Simulation summary

| crystal | symmetry | case | theory | remark | result |
|---|---|---|---|---|---|
| Nb7Ge | Pm-3, no. 200 | - | HSE06 | - | lowest zone-center optical phonon frequency (negative if imaginary) 120.0 cm^-1 |
| TaVB4 | Pmma, no. 51 | - | MACE-MPA-0 (machine-learned potential) | - | Voigt–Reuss–Hill shear modulus 242.3 GPa; aggregate Young's modulus Y (VRH) 571.8 GPa; Poisson's ratio (Hill) 0.180; longitudinal acoustic velocity (polycrystalline average) 8.321 km/s; vt (polycrystal) 5.199 km/s; elastic Debye temperature θD 835.7 K |
| Sb5AlN3As3 | P3m1, no. 156 | - | PBEsol | - | DOS near EF (about ±0.4 eV) 0.425 states/eV per atom |
| WMoPAs3 | Cm, no. 8 | - | r2SCAN+SOC | doubtful: it includes the strain energy of another functional's geometry | formation energy -0.2 eV per atom |
| LaYSn2Sb2O12 | P31m, no. 157 | - | r2SCAN0 | - | computed min. direct gap 4.754 eV |
| Na3Mn2BiO6 | C2, no. 5 | (001) in-plane biaxial strain of +2.25%, no out-of-plane cell relaxation | PBEsol | - | net spin moment 0.0 μB/atom |
| CSe2 (carbon diselenide) | Cmce, no. 64 | under 2 GPa | HSE06+D3 | - | crystal density 3.679 g/cm3; average nearest-neighbor distance 1.686 Å; minimum nearest-neighbour distance for C 1.686 Å |
| TaCoIr | Pmmm, no. 47 | - | PBEsol | - | formation energy -0.5 eV per atom |
| Au5CoCu4Bi2 | Cm, no. 8 | - | LDA | not the ground state | net spin moment 0.1 μB/atom |
| W2MoCo3 | Pmm2 | - | vdW-DF3-opt1 | - | DOS near EF (about ±0.2 eV) 1.148 states/eV per atom |
| Fe3Al2 | Fdd2 | -1.6% biaxial strain in the (010) plane | r2SCAN | - | spin polarization near EF -42.46 %; highest spin moment of any atom 2.445 Bohr magnetons |
| NbOI2 (niobium oxide diiodide) | C2/m, no. 12 | - | MACE-MPA-0+D3(BJ) (machine-learned potential) | - | formation energy -1.6 eV per atom |
| Ba5YC6 | C2/m, no. 12 | - | PBEsol | - | crystal density 5.243 g/cm3; average nearest-neighbor distance 2.582 Å; cell parameter a 6.790 Å; b lattice parameter 12.08 Å; c lattice constant 6.991 Å; cell angle beta (conventional cell) 110.6 degrees |
| KScIn2Br6 | R3 | R3 order with 70% unlike pairs | r2SCAN | doubtful: a label or description may not fit the structure that was computed | computed band-gap energy 2.6 eV |
| PtNi7 | P-6m2, no. 187 | - | r2SCAN | - | volume per atom 11 Å^3/atom |
| HfTiPt9In | I4/mmm, no. 139 | under 8 GPa | r2SCAN | - | volume per atom 15 Å^3/atom |